Computed values

With PBEsol on HSE06 geometries, we obtain for a silicon dopant on an aluminum site complexed with an aluminum-site vacancy in wurtzite AlN in P63mc (charge 0, spin 1, about C1 symmetry, nucleus: Al with 4 N at 1.86 to 1.92 Å, 5.03 Å from the atom with the most spin) (remark: the isotropic part lacks core polarization) an isotropic ²⁷Al hyperfine coupling a of -11.7 MHz and an axial ²⁷Al hyperfine coupling b (A∥ = a + 2b) of 0.56 MHz.
Calculations on TS2 (aqueous Sn–O cleavage by HF2⁻, Sn(OH)3-OSn(OH)3 cluster model of SnO2) (6 further explicit waters, etchant at 1 mol/L, a path on which the metal first binds the new group; at this point: Sn-F forms) with B3LYP-D4/C-PCM yield a Sn-O distance (bond to the leaving group) of 2.105 Å, a magnitude of the imaginary frequency of 90 cm-1, a Sn-F distance (forming bond) of 3.029 Å and an angle between the forming bond and the bond to the leaving group of 84 degrees.